Simulation summary

Within r²SCAN+rVV10 with HSE06 band edges, the Hg self-interstitial (Hg<sub>i</sub>) in HgZnSe<sub>2</sub> [#33] (remark: further charges may be stable) is found to have a unpaired electrons (charge +2) of 0.00, a unpaired electrons (charge +1) of 1 and a unpaired electrons (charge 0) of 0.00.